GeSb<sub>2</sub>Te (10-17) surface (R3m); r²SCAN+rVV10; surface formation energy: 0.44 J m⁻²
GaSc<sub>2</sub>N<sub>3</sub> (110) surface (Cmc2<sub>1</sub>); r²SCAN; surface formation energy: 1.59 J m⁻²